First-principles data

trigonal ScSiSe3 (P-31m, no. 162)
functional: LDA
remark: doubtful
hole mass (harmonic mean over directions): 0.963 m_e

tetragonal Sr5Bi2OSe (P4/mmm, no. 123)
functional: r2SCAN
hole mass (harmonic mean over directions): 0.224 m_e
shear modulus (Hill average): 27.62 GPa
Young's modulus (Hill average): 67.73 GPa
elastic constant C11: 83.97 GPa
elastic constant C12: 18.91 GPa

monoclinic CaGeCl4 (C2/m, no. 12), at the lattice parameters of CaSnCl4
functional: rev-vdW-DF2
hole mass (harmonic mean over directions): 1.329 m_e

zinc-blende magnesium selenide, applied [001]–[110] shear of +3.38%
functional: PBEsol+D3
hole mass (harmonic mean over directions): 0.520 m_e
energy relative to the unstrained cell: 2.099 meV/atom
shear stress: 0.762 GPa

rhombohedral Sc2SbPO6 (R3m, no. 160)
functional: HSE06
remark: doubtful
hole mass (harmonic mean over directions): 5.192 m_e

orthorhombic Ga2GeS5 (Cmcm, no. 63)
functional: r2SCAN
remark: doubtful
hole mass (harmonic mean over directions): 1.315 m_e

monoclinic Sc2BiSbSe6 (Cm, no. 8)
functional: r²SCAN+rVV10+SOC
hole mass (harmonic mean over directions): 0.413 m_e

C28H26Si2 (P-1)
functional: PBEsol+D3(BJ)
remark: doubtful
hole mass (harmonic mean over directions): 4.780 m_e

tetragonal rubidium aluminum fluoride (Rb3AlF6) (I4/mmm, no. 139), at the lattice parameters of Cs3AlF6
functional: HSE06
remark: doubtful
hole mass (harmonic mean over directions): 8.527 m_e

rhombohedral Pb7Se3Te4 (R-3m, no. 166)
functional: vdW-DF2
remark: doubtful
hole mass (harmonic mean over directions): 0.129 m_e

MnTiF6 (P-1), -3% biaxial strain in the (010) plane, other dimensions held
functional: PBEsol
remark: doubtful
hole mass (harmonic mean over directions): 1.618 m_e

87R-SiC (R3m), +2.4% biaxial strain in the (0001) plane, other dimensions held
functional: PBEsol
remark: doubtful: the result may have an error that comes from the set-up or the analysis
hole mass (harmonic mean over directions): 0.590 m_e
experiment: unstrained SiC (phase not stated): hole mass 1 m_e (mean value)

tetragonal B2PN (I-42d, no. 122)
functional: TASK
hole mass (harmonic mean over directions): 0.772 m_e

monoclinic C6H14N4O6 (P21/c, no. 14), +4.5% biaxial strain in (100), no Poisson relaxation
functional: SG4
remark: doubtful
hole mass (harmonic mean over directions): 8.632 m_e

trigonal BaSbAsO6 (P-31m, no. 162)
functional: PBEsol
remark: doubtful: two programs disagree under PBEsol
hole mass (harmonic mean over directions): 3.474 m_e

monoclinic CaAgAsS4 (C2, no. 5)
functional: LDA
remark: doubtful
hole mass (harmonic mean over directions): 1.856 m_e

cubic Ag3SO4F (P-43m, no. 215), -3.6% biaxial strain in (001), no Poisson relaxation
functional: HLE17
hole mass (harmonic mean over directions): 1.461 m_e

Pb3Si3N8 (P-6)
functional: GLLB-SC
remark: doubtful
hole mass (harmonic mean over directions): 1.819 m_e

ScB3N4 (Amm2)
functional: PBEsol
hole mass (harmonic mean over directions): 1.153 m_e

cubic rubidium thallium copper hydride (RbTlCu2H4) (F-43m, no. 216), at the lattice parameters of RbKCu2H4
functional: HSE06
remark: doubtful
hole mass (harmonic mean over directions): 0.606 m_e

triclinic C52H46S4 (P-1, no. 2)
functional: r²SCAN+D3(BJ)
remark: doubtful
hole mass (harmonic mean over directions): 7.402 m_e

Y2SiWO8 (I-4)
functional: HSE06
remark: doubtful
hole mass (harmonic mean over directions): 3.674 m_e

trigonal B4P3As (P3m1, no. 156)
functional: WC
hole mass (harmonic mean over directions): 0.338 m_e

monoclinic C6H4N2O (P21/c, no. 14), pressurized to 2 GPa
functional: HSE06+D3
remark: doubtful
hole mass (harmonic mean over directions): 3.324 m_e